Simulation summary

We ran r²SCAN+U on Ag3V4O12 (P1) and found that its cell volume per atom is 12.8 Å3/atom.
We ran r2SCAN on hexagonal Ti3Nb2Ge3(11-22) (P63/mcm) and found that its E_surf is 1.91 J/m^2.
When Cs2LiTlF6 (Fm-3m) is calculated with r2SCAN, the formation energy is -2.68 eV per atom.
When CuCr2S4 (Fd-3m) is calculated with r²SCAN, harmonic, the frequency of the lowest-lying optic mode at the Brillouin-zone centre (r²SCAN, imaginary taken as negative) is 121 cm^-1, the r2SCAN maximum zone-center phonon frequency without the nonanalytic correction is 384 cm^-1, the r2SCAN frequency of the softest cell-doubling mode (imaginary shown as negative) is 75 cm^-1, the frequency of the most unstable phonon mode from r2SCAN (negative, or 0 if all modes are stable) is 0 cm^-1, the highest frequency in the r²SCAN phonon dispersion is 384 cm^-1 and the mean phonon wavenumber at the r²SCAN level is 236 cm^-1.
When monoclinic ordered Mg0.75Zn0.25O (Cm) is calculated with r2SCAN, the shear modulus μ is 48 GPa and the E-modulus is 128 GPa.
When Fe5Ga2Si (C2/m) is calculated with r2SCAN, the shear modulus μ is 47 GPa and the E-modulus is 129 GPa.
We ran HSE06 on trigonal Fe2Al4O9 (P-3c1) and found that its formation energy is -2.65 eV per atom.
We ran r²SCAN+rVV10 on orthorhombic TmNiSn(101) (Pnma) (no spin) and found that its E_surf is 1.43 J/m^2.
When the (011) surface of ZrAsTe (Immm) is calculated with r²SCAN+rVV10, the electron work function is 5.12 eV.
When trigonal HfZr2Rh3 (P-3m1) is calculated with r2SCAN, the shear modulus μ is 17 GPa and the E-modulus is 48 GPa.
When orthorhombic ordered Na0.8Li0.2F(010) (Immm) is calculated with r2SCAN, the ionisation energy is 7.12 eV.
We ran r2SCAN on B2 TiCo and found that its maximum local magnetic moment is 1.40 μB, its magnetization is 0.39 T, its abs((N_↑ − N_↓)/(N_↑ + N_↓)) at E_F is 66 % and its energetic preference for ferromagnetism over the lowest-lying alternative ordering is 84 meV per magnetic atom.
We ran HSE06 fit to orders on rhombohedral FeIn(BO3)2 (R-3) (transition: Néel) and found that its θ_CW (HSE06, fit to magnetic configurations) is -31 K.
We ran r²SCANh on monoclinic PbZrO4 (P2/c) and found that its calculated E_g (direct) is 3.38 eV, its theoretical density is 7.73 g/cm^3 and its ΔE vs. competing phases is 34 meV/atom.
When monoclinic Mn2FeGa3 (C2/m) (double counting: fixed, bands: pbesol, kelvin: 600) is calculated with PBEsol+DMFT at 600 K with a fixed double counting, the relative DMFT spectral weight of the magnetic ions at the poorer gap edge (taken as 0 for no gap or a gap set by a wide band) is 0.00 %.
When tetragonal Zr3Si2 (P4/mbm) is calculated with r2SCAN, the net magnetic moment μ is 0.00 μB per atom.